Simulation summary

Within HSE06-D3(BJ)//r²SCAN+rVV10, the etch step (*Si)GeBr3 + H2O(g) → *SiH + GeBr3(OH)(g) (H2O breaking the last Ge-Si back bond) on Si(111), with one H on each top Si atom (1.15 nm² cell) (remark: its k-points omit Γ, so the gap may be too wide) is found to have a slab LUMO energy vs. vacuum after reaction, with any gas-phase product removed of -3.42 eV.

Within r²SCAN+rVV10, the etch step (*O)SiF3 + H2O(g) → *OH + SiF3(OH)(g) (H2O breaking the last Si-O back bond; once the site has reacted with 1 HF) on amorphous SiO2 with 4.1 F per nm² (at the Si that starts bonded to F at 1.56, F at 1.57, F at 1.57 and O at 1.61 Å, whose 1.61 Å bond breaks, 1.45 nm² cell) (remark: one edge is a state of the slab's back; one patch of a glass that a learned potential made; one site of one small amorphous model; the surface is metastable, as it has a lower form) is found to have a slab LUMO energy vs. vacuum after reaction, with any gas-phase product removed of -1.95 eV.